DFT results

CrNaTe₂ (R3̄m) | SevenNet-0 (machine-learned potential) | E_form: -0.58 eV per atom
Al₁₆Mn₇Y₆ (I4/mmm) | PBE | E_form: -0.33 eV per atom
YScAlN3 (Imm2) | PBE (remark: doubtful: it includes the strain energy of another functional's geometry) | E_form: -1.47 eV per atom
ordered ZnS₀.₃₇₅Se₀.₃₇₅Te₀.₂₅ (P3m1) | PET-OMat-S (machine-learned potential) | E_form: -0.65 eV per atom